| Compound | Symmetry | observed | Theory | Result |
|---|---|---|---|---|
| HfZrSr2O6 | Amm2 | - | GGA-PBE | mass density 6.238 g/cm³; average nearest-neighbor distance ⟨dNN⟩ 2.185 Å; unit-cell parameter a 8.308 Å; unit-cell parameter b 5.872 Å; length of lattice vector c 5.904 Å; mean bond length between the Zr site and its 4 nearest neighbours 2.070 Å |
| arsenic | Pm-3m | As (trigonal, R-3m): density 5.7 g/cm³ (298 K) | GGA-PBEsol | mass density 6.359 g/cm³; average nearest-neighbor distance ⟨dNN⟩ 2.695 Å; unit-cell parameter a 2.695 Å; mean bond length between the As site and its 6 nearest neighbours 2.695 Å |
| PbGeSTe | R3m | - | GGA-PBEsol | mass density 7.019 g/cm³; average nearest-neighbor distance ⟨dNN⟩ 2.846 Å; unit-cell parameter a 4.157 Å; length of lattice vector c 20.84 Å; mean bond length between the Pb site and its 3 nearest neighbours 2.834 Å |
| Al2GaSc2Sb5 | Cc | - | GGA-PBEsol | mass density 4.382 g/cm³; average nearest-neighbor distance ⟨dNN⟩ 2.692 Å; unit-cell parameter a 7.580 Å; unit-cell parameter b 23.00 Å; length of lattice vector c 7.580 Å; ∠(a, c) of the conventional cell 109.4 ° |